r2SCAN meta-GGA gives NaCl-type ErS a single-crystal elastic constant C11 of 270 GPa, a single-crystal elastic constant C12 of 29.7 GPa and a single-crystal elastic constant C44 of 25.7 GPa.